Task: estimate the optPBE-vdW result for Al₂PAs in P4̄m2, no. 115 (uniaxial ε_[001] = +2.4%, ε⊥ = 0).
Answer: energy relative to the unstrained structure 4.408 meV per atom and uniaxial stress σ (positive in tension) 2.675 GPa